{"formula": "NiNbSi", "sg": "P-62m", "xc": "mBEEF", "E_f [eV per atom]": -0.62}
{"formula": "NbTa2HfC4", "sg": "Pmmm", "xc": "r2SCAN", "E_f [eV per atom]": -0.85}